Ba₃ScInN₄ (C2/c, No. 15) / r²SCAN+rVV10 / formation energy per atom: -0.94 eV/atom
2H-WTe₂, spin polarization neglected / r²SCAN+rVV10 / formation energy per atom: -0.08 eV/atom; vs experimental value: WTe2 (Pmn21): formation enthalpy -38 kJ/mol (single crystal, 298.15 K, fluorine combustion calorimetry)
Sr₄NiO₅ (Pmmn, No. 59) / r²SCAN+U / formation energy per atom: -2.65 eV/atom
Cu₂VS₂ (P3̄m1, No. 164) / r²SCAN+rVV10 / formation energy per atom: -0.56 eV/atom